Calculated properties

According to r²SCAN with HSE06's shift, amorphous Zn60In24W16 oxide (remark: a learned potential made the glass) has a calculated Tauc-plot optical bandgap of 3.268 eV and a refractive index at 633 nm of 2.089.
According to r²SCAN with HSE06's shift, Ta2O5-ZrO2 glass (molar ratio 38.9:61.1) (remark: a learned potential made the glass) has a calculated Tauc-plot optical bandgap of 4.696 eV and a refractive index at 633 nm of 2.189.
At the r²SCAN with HSE06's shift level, amorphous Si53Al26Ca21 oxynitride with 33% N (remark: a learned potential made the glass) shows a calculated Tauc-plot optical bandgap of 5.490 eV and a refractive index at 633 nm of 1.743.
According to r²SCAN with HSE06's shift, HfO2-SrO glass (molar ratio 64:36) (remark: a learned potential made the glass) has a calculated Tauc-plot optical bandgap of 5.466 eV and a refractive index at 633 nm of 1.938.
According to r²SCAN with HSE06's shift, Hf0.86Zr0.14O2 glass (remark: a learned potential made the glass) has a calculated Tauc-plot optical bandgap of 5.323 eV and a refractive index at 633 nm of 2.116.
At the r²SCAN with HSE06's shift level, Se58Ge35Ga7 glass (remark: a learned potential made the glass; this method failed a lab check: Tauc gap, between like materials) shows a calculated Tauc-plot optical bandgap of 1.279 eV.
At the r²SCAN with HSE06's shift level, As38Se33Si29 glass (remark: a learned potential made the glass; this method failed a lab check: Tauc gap, between like materials) shows a calculated Tauc-plot optical bandgap of 1.713 eV.
According to r²SCAN with HSE06's shift, TiO2-BaO-ZrO2-HfO2 glass (molar ratio 29:27:24:20) (remark: a learned potential made the glass) has a calculated Tauc-plot optical bandgap of 4.594 eV and a refractive index at 633 nm of 2.048.